## Mg1 Pb3 Se4 in R-3m, no. 166, -0.75% axial strain in the [1-100] direction
GGA-PBEsol results
average volume per atom: 26 Å³ per atom